Computed values

When a parallel bilayer of PtS2 on GaS sliding from AbbA BcA to AbbA CaB stacking (sites lettered from the bottom, anions in capitals, strained to a common lattice) is calculated with rev-vdW-DF2 (remark: not checked against measurements), the peak interlayer shear stress (out of AbbA BcA stacking) is 427 MPa.
We ran rev-vdW-DF2 on a parallel SnS<sub>2</sub> (top)/ZrS<sub>2</sub> (bottom) bilayer along the AbC AbC → AbC BcA sliding path (stacking order: bottom → top, anions: uppercase, in-plane lattices: strained to match) (remark: not checked against measurements) and found that its peak interlayer shear stress (out of AbC AbC stacking) is 435 MPa.